Computed values

Crystal; Space group; Functional; Remark; Result
Heusler Co2MnSb; Fm-3m; DFT-r2SCAN; -; magnetic moment 1.5 μB per atom
AlRhCa2; R3m; MVS; doubtful; mean Fermi velocity 4.772 10⁵ m/s